First-principles data

crystal	space group	theory	remark	result
ErPm2Rb3S6	#12	r²SCAN+rVV10	4f levels left out	calculated minimum direct band gap 2.87 eV
RhGeTe	P21/c	r2SCAN	-	cell volume per atom 20.1 Å^3/atom
ZrCu2Te3	#12	r²SCAN+rVV10	-	average atomic basin volume of copper from Bader analysis 15.1 Å3; average atomic basin volume of zirconium from Bader analysis 14.8 Å3; average atomic basin volume of tellurium from Bader analysis 34.6 Å3
BiNd3O4Cl4	#25	r2SCAN	-	minimum bismuth–oxygen bond distance d_min 2.23 angstrom; minimum neodymium–oxygen bond distance d_min 2.34 angstrom; minimum neodymium–chlorine bond distance d_min 3.07 angstrom